Calculated properties

| compound | case | method | remark | result |
|---|---|---|---|---|
| interstitial H atom near the interface of Al2O3 with Al0.25Ga0.75N(0001) | 2.4 Å into the Al0.25Ga0.75N from interface 2, the N face, (000-1), of Al0.25Ga0.75N against Al2O3, bonded to 1 N at charge +1, bonded to 2 Al + 1 Ga at charge -1 | TASK | one site in one model; the same calculation in HSE06 missed its lab check | (+1/-1) charge transition level above the VBM of Al0.25Ga0.75N 2.82 eV |
| an Al vacancy near the interface of SiO2 on the polar faces of Al0.25Ga0.75N | 5.9 Å into the Al0.25Ga0.75N from interface 1, the metal face, (0001), of Al0.25Ga0.75N against SiO2, at a site bonded to 4 N | TASK | one site in one model; a metastable level in HSE06; the defect moves or rebonds away from this site; not converged with the cell's size; an unsure charge correction; the same calculation in HSE06 missed its lab check | (+3/+2) charge transition level above the VBM of Al0.25Ga0.75N 0.59 eV |
| Se_N at an interfacial N dangling bond with Si2Ga back-bonds in Si3N4 on the polar faces of Al0.25Ga0.75N | Al0.25Ga0.75N(0001) metal face/a-Si3N4 interface 1, 1.3 Å into the Si3N4 | DFT (r2SCAN) | one site in one model; one charge is only metastable; the glass itself may hold the carrier; the same calculation in HSE06 missed its lab check | (+1/0) charge transition level above the VBM of Al0.25Ga0.75N 0.73 eV |